First-principles data

Within transition-state theory with Eckart tunneling on CCSD(T)//ωB97X-D3(BJ), the gas-phase reaction WF6 + SiH3OH → W(OSiH3)F5 + HF (second reactant: a molecular model of a lone silanol, in its smallest model; surface modeled: silica) (remark: not checked against measurements; its basis overbinds saddles with such heavy atoms, so the barrier is probably too low) is found to have a log10 rate constant (cm3 molecule-1 s-1, 100 °C, high-P limit) of -22.1, a log10 rate constant (cm3 molecule-1 s-1, 200 °C, high-P limit) of -20.5, a log10 rate constant (cm3 molecule-1 s-1, 300 °C, high-P limit) of -19.5 and a log10 rate constant (cm3 molecule-1 s-1, 400 °C, high-P limit) of -18.7. the bimolecular gas-phase O-transfer step from WO2Cl2 + CO to WOCl2 + CO2 was studied in transition-state theory with Eckart tunneling on CCSD(T)//ωB97X-D3(BJ) (remark: the same calculation in ωB97M-V missed its lab check on rates; needs a change of spin, so may be far slower; strong spin-orbit coupling is left out; its basis overbinds saddles with such heavy atoms, so the barrier is probably too low), where its log10 k (k in cm³ molecule⁻¹ s⁻¹, 100 °C, singlet path, high-pressure limit) equals -31.4, its log10 k (k in cm³ molecule⁻¹ s⁻¹, 200 °C, singlet path, high-pressure limit) equals -27.3, its log10 k (k in cm³ molecule⁻¹ s⁻¹, 300 °C, singlet path, high-pressure limit) equals -24.8 and its log10 k (k in cm³ molecule⁻¹ s⁻¹, 400 °C, singlet path, high-pressure limit) equals -23.1. the gas-phase abstraction Ru(EtCp)(dmpd) + H → Ru(cyclo[C(CH2CH2)CHCHCHCH])(dmpd) + H2 (dmpd: 2,4-dimethylpentadienyl) was studied in transition-state theory with Eckart tunneling on PBE0-D3(BJ)//ωB97X-D3(BJ) (remark: not checked against measurements), where its log10 rate constant (cm3 molecule-1 s-1, 100 °C, high-P limit) equals -15.1, its log10 rate constant (cm3 molecule-1 s-1, 200 °C, high-P limit) equals -14.1, its log10 rate constant (cm3 molecule-1 s-1, 300 °C, high-P limit) equals -13.5 and its log10 rate constant (cm3 molecule-1 s-1, 400 °C, high-P limit) equals -13.0. Within transition-state theory with Eckart tunneling on r2SCAN-D4//ωB97X-D3(BJ), the gas-phase reaction Si(CH3)3(NHSi(CH3)3) + cyclo[NHSiH2NHSiH2] → Si(CH3)3(cyclo[NSiH2NHSiH2]) + Si(CH3)3(NH2) (second reactant: a molecular model of a silazane ring of two Si; surface modeled: silicon nitride) (remark: not checked against measurements; a structure keeps a stray imaginary mode) is found to have a log10 rate constant (cm3 molecule-1 s-1, 100 °C, high-P limit) of -35.5, a log10 rate constant (cm3 molecule-1 s-1, 200 °C, high-P limit) of -31.5, a log10 rate constant (cm3 molecule-1 s-1, 300 °C, high-P limit) of -28.9 and a log10 rate constant (cm3 molecule-1 s-1, 400 °C, high-P limit) of -27.0. the gas-phase abstraction CuCl + H → Cu + HCl was studied in transition-state theory with Eckart tunneling on r2SCAN-D4//ωB97X-D3(BJ) (remark: not checked against measurements; in ωB97M-V at 300 °C it's limited by collisions, so only an upper bound; overstated, as the saddle lies below the reactants), where its log10 rate constant (cm3 molecule-1 s-1, 100 °C, high-P limit) equals -8.7, its log10 rate constant (cm3 molecule-1 s-1, 200 °C, high-P limit) equals -8.6, its log10 rate constant (cm3 molecule-1 s-1, 300 °C, high-P limit) equals -8.6 and its log10 rate constant (cm3 molecule-1 s-1, 400 °C, high-P limit) equals -8.5. Within transition-state theory with Eckart tunneling on ωB97M-V//ωB97X-D3(BJ), the gas-phase reaction Ru(chd)(CO)2 + SiH3NHSiH3 → RuH(N(SiH3)2)(chd)(CO)2 (second reactant: a molecular model of an imide bridge; surface modeled: silicon nitride; chd: 1,3-cyclohexadiene) (remark: not checked against measurements; part of the path wasn't followed, so the barrier may be higher) is found to have a log10 rate constant (cm3 molecule-1 s-1, 100 °C, high-P limit) of -24.0, a log10 rate constant (cm3 molecule-1 s-1, 200 °C, high-P limit) of -22.5, a log10 rate constant (cm3 molecule-1 s-1, 300 °C, high-P limit) of -21.3 and a log10 rate constant (cm3 molecule-1 s-1, 400 °C, high-P limit) of -20.5. the gas-phase reaction CH3C(O)OH + SiCl(OSiH3)3 → HCl + Si(OSiH3)3(OC(O)(CH3)) (second reactant: a molecular model of a chloride; surface modeled: silica) was studied in transition-state theory with Eckart tunneling on r2SCAN-D4//ωB97X-D3(BJ) (remark: not checked against measurements), where its log10 rate constant (cm3 molecule-1 s-1, 100 °C, high-P limit) equals -25.8, its log10 rate constant (cm3 molecule-1 s-1, 200 °C, high-P limit) equals -23.9, its log10 rate constant (cm3 molecule-1 s-1, 300 °C, high-P limit) equals -22.5 and its log10 rate constant (cm3 molecule-1 s-1, 400 °C, high-P limit) equals -21.6. Within transition-state theory with Eckart tunneling on PBE0-D3(BJ)//ωB97X-D3(BJ), the gas-phase reaction Hf(CH3)2Cp2 + SiH(OSiH3)3 → Hf(Si(OSiH3)3)(CH3)2Cp + CpH (second reactant: a molecular model of a hydride; surface modeled: silica) (remark: not checked against measurements) is found to have a log10 rate constant (cm3 molecule-1 s-1, 100 °C, high-P limit) of -48.0, a log10 rate constant (cm3 molecule-1 s-1, 200 °C, high-P limit) of -41.6, a log10 rate constant (cm3 molecule-1 s-1, 300 °C, high-P limit) of -37.4 and a log10 rate constant (cm3 molecule-1 s-1, 400 °C, high-P limit) of -34.4.